## NiNbO4(001) surface (C2/m, #12), 12.2 Å film
r²SCAN+rVV10 results
magnetization M: 0.17 μB per atom

## Cu2ZnSiS4 (Pmn21), Pb substituting for Zn, 1 in 4
HSE06 hybrid DFT results
theoretical largest spacing between adjacent energy levels near the Fermi level: 2.666 eV
theoretical energy gap between occupied and unoccupied states: 2.666 eV
experiment: undoped Cu2ZnSiS4 (orthorhombic, wurtzite-derived, Pmn21): band gap 3.25 eV

## ZrRh8Sb2 (Immm)
r2SCAN meta-GGA results
formation energy per atom: -0.41 eV atom⁻¹

## Zr3N (R-3c), neutral B interstitial, 32-atom cell, N-rich
HSE06 hybrid DFT results
remark: doubtful: it includes the strain energy of another functional's geometry
E_f: -0.71 eV

## Ba2Rh (P-3m1), (11-20) surface, 11.1 Å film
DFT-LDA results
WF: 1.08 eV

## CaZnTeO5 (C2/c), Cd substituting for Zn, 1 in 4
rev-vdW-DF2 results
theoretical largest spacing between adjacent energy levels near the Fermi level: 1.783 eV
theoretical energy gap between occupied and unoccupied states: 1.783 eV

## Au5Ag6Ga (Immm), (001) surface, 11.9 Å film
HISS results
remark: doubtful: it includes the strain energy of another functional's geometry
surface energy per unit area: 0.94 J/m^2

## Ga3AlBAs5 (Imm2, #44)
HSE06 hybrid DFT results
theoretical minimum direct energy gap: 1.302 eV
harmonic average of the effective mass of holes over crystal directions: 0.192 m_e

## Au2Ag (Pnma, #62), Au_{Ag}^{×}, 24-atom cell, Au-rich
mBEEF results
remark: doubtful: it includes the strain energy of another functional's geometry
E_f: -0.03 eV

## Hf3Rh4In (R-3m, #166)
OFR2 results
DOS near EF (about ±0.4 eV): 0.691 states/eV per atom

## WO2 (Fm-3m)
HSE06 hybrid DFT results
theoretical bandgap energy: 0.00 eV

## Sc4Ru3Co(100) surface (I4/mmm, #139), 4.4 Å film
SevenNet-0 (machine-learned potential) results
surface energy per unit area: 1.41 J/m^2

## Ca2Mg3Ir(10-10) surface (P63/mmc, #194), 10.2 Å film
DFT (PBEsol) results
surface energy per unit area: 0.74 J/m^2

## Ba2Y2Ge2O(100) surface (I4/mmm, #139), 4.6 Å film
DFT (PBEsol) results
IP: 2.12 eV

## Sr2PtAl(11-20) surface (R3m, #160), 6.5 Å film
MS-B86bl results
DOS near EF (about ±0.2 eV): 0.846 states/eV per atom

## Sc8InS4 (I4/m, #87)
r2SCAN meta-GGA results
DOS near EF (about ±0.4 eV): 0.601 states/eV per atom

## IrB3(11-20) surface (P63/mmc, #194), 4.4 Å film
DFT (PBEsol) results
WF: 5.33 eV

## CsLi2H6N3 (Cmcm, #63), Cd_{Li}, 25% Cd
TASK results
theoretical largest spacing between adjacent energy levels near the Fermi level: 3.347 eV
theoretical energy gap between occupied and unoccupied states: 0.000 eV

## In8Al, (100) film, about 10 Å thick, with Cd for the outermost In
DFT (PBEsol) results
remark: doubtful
WF: 3.92 eV

## Mg2ScPd3 (P4/mmm, #123), H_{i}^{×}, 24-atom cell, from the pure elements
r2SCAN meta-GGA results
E_f: -0.17 eV

## CaNi4Au8 (C2/m, #12)
BEEF-vdW results
DOS near EF (about ±0.4 eV): 0.744 states/eV per atom

## MgSnSi2O6(001) surface (C2/c, #15), 5.1 Å film
HISS results
theoretical minimum direct energy gap: 5.922 eV

## Mg3Au2Zn4 (C2/m), (010) surface, 4.3 Å film
r2SCAN meta-GGA results
WF: 3.97 eV

## Hf3MnN (Cmcm, #63), V_{Mn}^{×}, 30-atom cell, from the pure elements
DFT (PBEsol) results
E_f: 1.21 eV

## PtPd4Bi, (010) film, about 8 Å thick (on the ordered crystal's own axes), with Au for the outermost Pd
r2SCAN meta-GGA results
DOS near EF (about ±0.2 eV): 0.566 states/eV per atom

## Fe2Pt3 (Fdd2, #43)
PET-OMat-S (machine-learned potential) results
bulk modulus B: 201 GPa

## Ru2CuAl3(010) surface (Cmmm, #65), 12.5 Å film
BEEF-vdW results
surface energy per unit area: 2.06 J/m^2

## Hf4FeSi(101) surface (P4/mcc, #124), 6.1 Å film
DFT-LDA results
DOS near EF (about ±0.2 eV): 1.195 states/eV per atom

## Mg8Pt2Bi3 (Cmmm), neutral Pt vacancy, 26-atom cell, from the pure elements
SevenNet-0 (machine-learned potential) results
E_f: 2.98 eV

## ordered Hf0.25Zr0.25Ti0.5Se2, Br_{Se} (next to 2 Ti and 1 Zr) in a sheet, 1 in 32
r2SCAN meta-GGA results
substitution energy: -0.59 eV

## Ag3PTe4(100) surface (Pmn21, #31), 8.6 Å film
r2SCAN meta-GGA results
IP: 4.68 eV

## RbAg3Te2(110) surface (C2/m, #12), 4.3 Å film
HSE06 hybrid DFT results
theoretical minimum direct energy gap: 2.657 eV